First-principles data

[r²SCAN] BaCu2O3 in Cmmm, biaxially strained by +0.5% in the (001) plane: first-shell Ba bond distance (max.) = 2.808 Å, out-of-plane strain ε_⊥ for the (001) orientation = -0.442 %
[r²SCAN] Ba2HgSbBi in Cmc21, biaxially strained by -0.75% in the (001) plane: first-shell Ba bond distance (max.) = 3.573 Å, out-of-plane strain ε_⊥ for the (001) orientation = 1.015 %
[PBEsol] BaGd2Se3 in C2/m, biaxially strained by +1.6% in the (100) plane: first-shell Ba bond distance (max.) = 3.218 Å, out-of-plane strain ε_⊥ for the (100) orientation = -1.448 %
[r²SCAN] BaCuZn2 in Cmcm, biaxially strained by +3% in the (100) plane: first-shell Ba bond distance (max.) = 3.271 Å, out-of-plane strain ε_⊥ for the (100) orientation = -2.806 %